* Sb$_{7}$As (Fmm2): r²SCAN+D3(BJ) volume 29.3 Å³/atom
* ScZrRuIr (Imm2): PET-OMat-S (machine-learned potential) volume 17.2 Å³/atom
* V$_{2}$Ru$_{3}$Ge$_{2}$ (R3m): r²SCAN volume 14.5 Å³/atom
* Mo$_{3}$As (Pm$\bar{3}$n): r²SCAN volume 15.1 Å³/atom